Computed values

Within ωB97M-V/SMD//B3LYP-D4 with no outer waters, the aqueous [Co(H₂PO₄)₃(H₂O)₃]⁻ ion (octahedral, quartet, ligand bound by 3 phosphoryl O, protonated at phosphoryl O ×6; ligand, in any protonation state: phosphate) is found to have a smallest Wiberg bond order of the Co–O–P bonds to the ligand of 0.15, a largest Co–O(phosphoryl) Wiberg bond index of the ligand of 0.20 and a Co–O(water) Wiberg bond order of 0.15.

Within transition-state theory on RPBE//r2SCAN+rVV10, the etch step (*Si)2(*SiCl)Si• + PF5(g) → (*Si)2(*SiCl)SiF + PF4(g) (the dangling bond taking F from PF5) on Si(100)-(2×1), with one Cl on each dimer atom (1.18 nm² cell) (remark: r2SCAN+rVV10 missed its lab check on barriers; semilocal DFT tends to lower or remove radicals' barriers) is found to have a log10 of the reaction rate per free site in s⁻¹ from the gas phase at 1 Torr and 25 °C of -13.9, a log10 of the reaction rate per free site in s⁻¹ from the gas phase at 1 Torr and 250 °C of -6.7 and a log10 of the reaction rate per free site in s⁻¹ from the gas phase at 1 Torr and 600 °C of -2.6.

Al-site Cr in cubic ordered Ga₀.₈₇₅Al₀.₁₂₅As (F4̄3m, #216) (an ordered alloy) was studied in DFT (r2SCAN), where its chromium Bader net charge at a total defect charge of +1 equals 1.03 e, its chromium Bader net charge at a total defect charge of 0 equals 1.01 e and its chromium Bader net charge at a total defect charge of -1 equals 0.93 e.

Within r2SCAN ΔSCF on r2SCAN+rVV10 geometries, a C atom (in C5H7O2; bonded to H and 2 C) of reacted acetylacetone (enol) (split into C5H7O2 (on Y) and H (on O)) on fluorinated (111)-oriented bixbyite Y₂O₃ surface with 3.1 μ-F per nm² (coverage 0.52 per nm²) (remark: not checked against measurements; other products may be lower) is found to have a chemical shift ΔEb of the C 1s photoelectron line, taking C attached to H and 2 other C in gaseous acetylacetone as zero of -1.03 eV, an initial-state part of the C 1s shift (relative to C bonded to H and 2 C in gaseous Hacac) of 0.10 eV and a final-state (screening) part of the C 1s shift (relative to C bonded to H and 2 C in gaseous Hacac) of -1.13 eV.

A Ga atom (bonded to 6 O; 3.46 Å from the defect) at an O vacancy holding one H (charge -1; as H on metal; the missing O was bonded to 2 Ga and 1 Zn; nearest metals Zn at 1.8 Å, Ga at 1.9 Å, Ga at 2.1 Å, Zn at 2.7 Å and Ga at 3.4 Å) in amorphous Ga-Zn oxide (Ga:Zn = 1:2) was studied in HSE06 on r2SCAN geometries (remark: such values missed their lab check; a learned potential made the glass; metals trap two of the electrons, and in HSE06 such forms are almost never as stable as charge +1), where its C_Q(⁷¹Ga) equals -15.4 MHz.

Al(CH3)3 adsorbed on Al-terminated γ-TiAl(110) precovered with 8.8 CH3 per nm² (1.37 nm² cell) was studied in optB88-vdW//rev-vdW-DF2 (remark: the same calculation in rev-vdW-DF2 missed its lab check on clean surfaces; the surface itself rearranges; an adsorbed state may be short-lived; it may split as it lands; the layer has a lower arrangement that the search missed; the search may have missed a lower arrangement of the layer; may include a further rebuilding of the surface; the layer is metastable; it binds differently on the clean surface), where its adsorption energy penalty vs. the clean surface (positive = weaker binding) equals 0.31 eV.

Within hybrid DFT (HSE06), Pt on C's site in C (Fd-3m) (net spin 2 μB at charge 0 and 3 μB at charge -1, in a metastable form at charge 0) (remark: such values missed their lab check) is found to have a PL FWHM (0 K, electron capture, initial charge 0) of 0.19 eV and a FWHM at 0 K of the luminescence from hole capture by a centre of charge -1 of 0.21 eV.

Within optB88-vdW//rev-vdW-DF2, SiF₃CH₃ on Si/Ti-terminated Ti₅Si₃(0001) (remark: the same calculation in rev-vdW-DF2 missed its lab check; the program warned about an electronic state) is found to have an adsorption energy E_ads (negative = bound) of -1.40 eV and a formation energy with CH₄(g), SiH₄(g), HF(g) and H₂(g) as reference species of -5.43 eV.

a freestanding (101)-oriented Hf₀.₅Zr₀.₅O₂ thin film 8 cation layers thick, cut from the ferroelectric orthorhombic Pca2_1 phase (polar axis c, Hf and Zr in alternate planes, with 3 × (O added as a peroxide) on each face per 37 Å² cell) was studied in PBEsol on r2SCAN+rVV10 geometries (remark: not checked against measurements), where its E_rel of the parent crystal (reference: bulk monoclinic P21/c) equals 55.2 meV per cation and its vacuum level step across the film (positive-polarization side minus negative-polarization side) equals -1.77 eV.

An S atom (bonded to H and C, and to Hf of the surface; donating an H bond to O) of intact adsorbed MeSH on HfO₂(1̄11) (monoclinic, clean surface) (coverage 0.76 per nm²) was studied in r2SCAN+rVV10 (remark: at best metastable, as a reacted form is lower), where its S-H bond distance equals 1.38 Å, its S-C bond distance equals 1.81 Å, its adsorbate–surface S–Hf bond length equals 2.76 Å, its donated H-bond length (H···O) equals 1.87 Å and its Δz above the uppermost heavy atom of the adsorbate-free surface equals 1.5 Å.

Sn on Ga's site next to interstitial H in wurtzite GaN (P63mc) (net spin 1 μB at charge +1 and 0 μB at charge 0, in a metastable form at charge +1) was studied in r2SCAN + one-dimensional multiphonon theory with HSE06 coupling (remark: one charge is never the lowest (negative U); such values missed their lab check badly, and real capture can be far faster), where its direct multiphonon hole capture cross-section at 300 K, charge state 0 equals 1.5e-15 cm².

tetragonal (P42/nmc) ZrO₂ co-doped with 6.25 at.% Ca and 12.5 at.% Ta (cation basis) (stress-free, one quasi-random Zr26Ta4Ca2O64 cell) was studied in DFT (LDA) (remark: not checked against measurements; the cell is held, and may deform if free), where its one third of the trace of the optical dielectric tensor equals 5.59.